Simulation summary

polar orthorhombic (Pca21) Hf0.5Zr0.5O2 with Sr on 3.12% of the cation sites and compensating vacancies on 1.56% of the O sites, clamped to the polar phase's (111) plane at -2% biaxial strain, in its own lowest orientation, one quasi-random Zr16Hf15SrO63 cell by LDA (remark: not checked against measurements) → smallest of the three pseudocubic lattice parameters 4.970 Å, pseudocubic lattice parameter bpc, with apc ≤ bpc ≤ cpc 5.004 Å, largest of the three pseudocubic cell lengths 5.163 Å